Computed values

compound; space group; system; method; result
Cu2S3SeSiZn; P1; temperature: 300; r2SCAN+rVV10; "largest principal value of the r2SCAN BTE lattice thermal conductivity tensor at room temperature 6.28 W/(m K); mean κ_lat at room temperature with no phonon–isotope scattering (r2SCAN phonon BTE) 6.21 W/(m K); four-phonon scattering rate of heat-carrying phonons normalized to their total rate at room temperature (Boltzmann equation, r2SCAN functional) 11.5 %; Λ at κ_cum/κ_L = 0.5 (r2SCAN phonon BTE, 300 K) 147.4 nm; r2SCAN phonon thermal conductivity in the a direction at room temperature from Boltzmann transport theory 5.99 W/(m K); b-axis κ_l at room temperature obtained by solving the BTE with the r²SCAN functional 6.28 W/(m K)"
Be2CuGaTe4; I-4; temperature: 300; DFT-r2SCAN; "largest principal value of the r2SCAN BTE lattice thermal conductivity tensor at room temperature 18.11 W/(m K); mean κ_lat at room temperature with no phonon–isotope scattering (r2SCAN phonon BTE) 18.49 W/(m K); four-phonon scattering rate of heat-carrying phonons normalized to their total rate at room temperature (Boltzmann equation, r2SCAN functional) 8.9 %; Λ at κ_cum/κ_L = 0.5 (r2SCAN phonon BTE, 300 K) 224.1 nm; r2SCAN phonon thermal conductivity in the a direction at room temperature from Boltzmann transport theory 18.11 W/(m K); b-axis κ_l at room temperature obtained by solving the BTE with the r²SCAN functional 18.11 W/(m K)"
CaGeMgO4; Pnma; -; DFT-r2SCAN; largest principal value of the r2SCAN BTE lattice thermal conductivity tensor at room temperature 7.97 W/(m K)
NbBr2Cl2; Immm; -; r2SCAN+rVV10; largest principal value of the r2SCAN BTE lattice thermal conductivity tensor at room temperature 4.58 W/(m K)